| Formula | System | Functional | Remark | d_C-H [Å] | d_C-Al [Å] | Height h above the top non-H atom of the adsorbate-free slab [Å] |
|---|---|---|---|---|---|---|
| amorphous SiO2 with 4.1 Si-CH3 per nm² | C atom (bonded to 3 H and Al; one of 2 alike) of intact adsorbed AlMe2(OiPr), coverage 0.69 per nm² | r²SCAN+rVV10 | one small patch, and a learned potential made the glass | 1.09 | 1.92 | -1.0 |